Crystal	Symmetry	System	Method	Remark	Ionization energy [eV]
Mg2SeI2	R-3m	sheet, 1 layer	optB88-vdW	-	6.23
HgCaBr2	R-3m	(11-20) surface plane, 10.4 Å thick layer	HSE06	doubtful: the result may owe much to the strain of another method's geometry	5.22